transition-state theory on optB88-vdW//r2SCAN+rVV10 gives the reaction OctSH → C8H17S* + H* (by S-H scission, with the H going to the surface's N; OctSH = 1-octanethiol) on pristine (100) surface of TiN (10 Pa gas pressure, 1.78 nm² cell) (remark: r2SCAN+rVV10 missed its lab check on sticking probabilities) a log10 of the rate constant of the reaction from the adsorbed state in s⁻¹ (250 °C) of 10.2.
ωB97M-V//ωB97X-D3(BJ) predicts that gaseous MoCl2Br2 (name: dibromodichloromolybdenum) has a Mo 4d share of the extra electron's orbital in the relaxed anion of 62 %, a Br 4p share of the extra electron's orbital in the relaxed anion of 27 %, a Cl 3p share of the extra electron's orbital in the relaxed anion of 7 % and a root-mean-square radius of the extra electron's orbital in the relaxed anion of 1.9 Å.
optB88-vdW//rev-vdW-DF2 predicts that RuHCl(CO)₃* + H* → RuCl(CO)₃* + H₂* on Al-terminated RuAl(100) (remark: the same calculation in rev-vdW-DF2 missed its lab check) has an activation barrier from the separately adsorbed reactants of 1.25 eV.
LAK ΔSCF on r2SCAN geometries predicts that a Ga atom (with a share of the trapped electrons; neighbours O at 1.92, 1.96, 2.03 and 2.18 Å; nearest metal Ga at 2.48 Å; 4.47 Å from the defect) at interstitial H (charge -1; as a hydroxyl; nearest metals Ga at 2.4 Å, Ga at 2.4 Å, In at 2.5 Å, In at 2.6 Å and Ga at 3.0 Å) in amorphous In-Ga-O with In:Ga = 1:5 (remark: not checked against measurements; a learned potential made the glass; metals trap two of the electrons, and in HSE06 such forms are almost never as stable as charge +1; without the cell's charged background, about 0.2 eV higher per unit of positive charge) has a core-level Ga 2p binding-energy shift (relative to its element's mean in the defect-free film) of -0.31 eV.